Simulation summary

Compound; System; Theory; Remark; C 1s binding energy (referenced to the vacuum level of the adsorbate-free surface, calibrated to one measured line) [eV]
α-cristobalite SiO2(101) with 2.4 OSiMe3 and 2.4 OH per nm²; "C atom (in C5H5F3O2; bonded to 3 H and C) of reacted trifluoroacetylacetone (enol) (turned into C6H8F3O2 (with CH3 from the slab, on Si)), coverage 0.61 per nm²"; r2SCAN ΔSCF on r2SCAN+rVV10 geometries; "its lab check passed, but had no case like this; one of several forms of this termination; other products may be lower"; 290.16